First-principles data

scandium copper sulfide (ScCuS2) (No. 166) by DFT-LDA -> electron effective mass 0.69 m₀